Calculated properties

Compound  System  Theory  Remark  Result
Br segregated at the Σ5 (310)[001] symmetric tilt grain boundary in fcc Cu  areal solute density 1/0.81 nm⁻²  DFT-PBEsol  only its sign in r2SCAN was checked against measurements  change in ideal work of separation per segregant atom, Rice-Wang thermodynamic model, segregant remaining at its as-fractured site (negative if embrittling) -2.97 eV
Cl substituted at Ni sites of the NiAl(110)/wurtzite AlN(000-1) coincidence interface, N-terminated on the AlN side  interfacial solute density of one atom per 0.93 nm², 8:11 surface cells in coincidence at 12.4°, AlN side strained by 3.7% and -2.7%  DFT-r2SCAN  this method missed its lab check; an idealized interface, with no sites tried inside the AlN; a lower, rearranged form isn't counted; the conductor would break within itself first  change in ideal work of separation per segregant atom, Rice-Wang thermodynamic model, segregant on the NiAl fracture surface (negative if embrittling) -1.98 eV; areal change in work of separation caused by the solute (negative if embrittling), solute on the NiAl fracture surface -0.34 J/m^2
W substituting for Co at the coincidence interface of Si-terminated CoSi₂(111) with two sheets of graphene  a single solute atom per 1.10 nm², 3:7 in-plane cell ratio, misoriented by 10.9°, graphene strained 0.1%/0.1%  rev-vdW-DF2  the same calculation in r2SCAN missed its lab check; an idealized interface, with no sites tried inside the graphene  change in ideal work of separation per segregant atom, Rice-Wang thermodynamic model, segregant on the CoSi₂ fracture surface (negative if embrittling) 0.00 eV
Sn at the symmetric [1-210] tilt grain boundary with (10-13) boundary plane in hcp Ru  areal solute density 1/0.67 nm⁻²  DFT-PBEsol  only its sign in r2SCAN was checked against measurements  change in ideal work of separation per segregant atom, Rice-Wang thermodynamic model, segregant remaining at its as-fractured site (negative if embrittling) -2.09 eV
Mn substituting for Al at the coincidence interface of IrAl(110) with Ta-terminated WC-type TaN(0001)  one solute atom per 1.14 nm², matched at 9:16 surface cells, rotated by 5.9°, TaN strained by -0.4% and -4.2%  DFT-PBEsol  the same calculation in r2SCAN missed its lab check; an idealized interface, with no sites tried inside the TaN; the conductor would break within itself first  change in ideal work of separation per segregant atom, Rice-Wang thermodynamic model, segregant on the IrAl fracture surface (negative if embrittling) 0.63 eV
Li at the Σ5 symmetric tilt grain boundary with [001] tilt axis and (210) GB plane in bcc Mo  areal solute density 1/0.89 nm⁻²  RPBE  only its sign in r2SCAN was checked against measurements  change in Griffith work of interfacial separation per solute atom (Rice-Wang, negative if embrittling), solute at the energetically preferred site on either fracture surface -1.77 eV
W substituting for Al at the coincidence interface of Al-terminated θ-CuAl2(001) with Ta-terminated WC-type TaN(0001)  one solute atom per 1.08 nm², matched at 3:15 surface cells, rotated by 15°, TaN strained by 0.1% and -3.7%  DFT-r2SCAN  this method missed its lab check; an idealized interface, with no sites tried inside the TaN; a lower, rearranged form isn't counted; the host has moments that may be an artifact; the conductor would break within itself first; the fracture surfaces are metastable  change in ideal work of separation per segregant atom, Rice-Wang thermodynamic model, segregant on the CuAl₂ fracture surface (negative if embrittling) -0.85 eV; areal change in work of separation caused by the solute (negative if embrittling), solute on the CuAl₂ fracture surface -0.13 J/m^2
Ti at the coincidence interface of Mo(110) with Ti(0001)  area per solute 1.05 nm², surface cell ratio 15:14, relative rotation 0.4°, residual Ti strain 1.4% / -0.6%  DFT-PBEsol  the same calculation in r2SCAN missed its lab check; an idealized interface, with no sites tried inside the Ti; the partner has distorted; a lower, rearranged form isn't counted  effect of solute on work of separation, per solute atom, Rice-Wang (positive = cohesion-enhancing, negative = embrittling), Ti-side fracture surface carrying the solute 1.44 eV
platinum at the coincidence-lattice interface of copper (111) with the tantalum-terminated (0001) face of WC-type TaN  interfacial solute density of one atom per 0.66 nm², 4:3 surface cells in coincidence at 30°, TaN side strained by -0.6% and -0.6%  DFT-r2SCAN  this method missed its lab check; an idealized interface, with no sites tried inside the TaN; the host has moments that may be an artifact; the conductor would break within itself first  effect of solute on work of separation, per solute atom, Rice-Wang (positive = cohesion-enhancing, negative = embrittling), Cu-side fracture surface carrying the solute 0.23 eV; solute-induced change in work of separation, with the solute on the Cu side after fracture 0.06 J/m^2
In at the Cu(111)/Ti(0001) coincidence interface  area per solute 0.66 nm², surface cell ratio 4:3, relative rotation 30°, residual Ti strain -0.6% / -0.6%  RPBE  the same calculation in r2SCAN missed its lab check; an idealized interface, with no sites tried inside the Ti; the conductor would break within itself first  effect of solute on work of separation, per solute atom, Rice-Wang (positive = cohesion-enhancing, negative = embrittling), Ti-side fracture surface carrying the solute -0.83 eV
Ti on a Si site at the Σ5 (310)[001] symmetric tilt grain boundary of CaF2-type CoSi₂  areal solute density 1/0.89 nm⁻²  DFT-PBEsol  not checked against measurements; the fracture surfaces are metastable  change in Griffith work of interfacial separation per solute atom (Rice-Wang, negative if embrittling), solute at the energetically preferred site on either fracture surface -0.03 eV
boron at the coincidence-lattice interface of copper (111) with the oxygen-terminated (0001) face of α-quartz SiO₂  interfacial solute density of one atom per 0.66 nm², 4:1 surface cells in coincidence at 0°, SiO₂ side strained by 2.8% and 2.8%  DFT-r2SCAN  this method missed its lab check; an idealized interface, with no sites tried inside the SiO2; the fracture surfaces are metastable; the conductor would break within itself first; the bare oxygen-rich face may have a lower form  effect of solute on work of separation, per solute atom, Rice-Wang (positive = cohesion-enhancing, negative = embrittling), Cu-side fracture surface carrying the solute 1.93 eV; solute-induced change in work of separation, with the solute on the Cu side after fracture 0.47 J/m^2